Calculations on orthorhombic Ag₂Mg₄Y (Cmmm) with r2SCAN meta-GGA yield a nearest neighbours (Ag–Ag) of 2.66 Å, a nearest neighbours (Mg–Ag) of 2.75 Å and a nearest neighbours (Y–Ag) of 3.29 Å.

With r2SCAN meta-GGA, we obtain for Zr2RhPd (Pmc21) a mean Bader charge (Zr) of 1.59 e, a mean Bader charge (Rh) of -1.67 e and a mean Bader charge (Pd) of -1.50 e.

With r2SCAN+rVV10, we obtain for triclinic C₄F₉KO₃S (P1̄) a mean Bader basin volume (K) of 19.0 Å³, a mean Bader basin volume (C) of 3.8 Å³, a mean Bader basin volume (O) of 16.3 Å³, a mean Bader basin volume (S) of 4.8 Å³ and a mean Bader basin volume (F) of 14.4 Å³.

With r2SCAN+rVV10, we obtain for CsTl5Br6 (C2/m) a volume of 37.5 Å³/atom.

With r2SCAN meta-GGA, we obtain for tetragonal Co₂CsP₂ (I4/mmm) a field gradient Vzz (Cs) of -12.0 ×10²¹ V/m², a field gradient's asymmetry (Cs) of 0.00, a quadrupole coupling size (Cs) of 0.993 MHz, a highest NQR line (Cs) of 0.213 MHz, a field gradient Vzz (Co) of -1.93 ×10²¹ V/m² and a field gradient's asymmetry (Co) of 0.00.

With r2SCAN meta-GGA, we obtain for hexagonal Au₃Co₂Zr₃ (P6̄2m) a mean Bader basin volume (Zr) of 13.4 Å³, a mean Bader basin volume (Co) of 15.6 Å³ and a mean Bader basin volume (Au) of 22.3 Å³.

With r2SCAN meta-GGA, we obtain for trigonal Cu₂MgSrZn₂ (P3̄m1) a field gradient Vzz (Zn) of 3.85 ×10²¹ V/m², a field gradient's asymmetry (Zn) of 0.00, a quadrupole coupling size (Zn) of 11.4 MHz and a highest NQR line (Zn) of 3.41 MHz.

With r2SCAN meta-GGA, we obtain for tetragonal nickel monogermanide (P4/nmm) a permittivity at 633 nm (ε1) of -4.2 and a permittivity at 633 nm (ε2) of 27.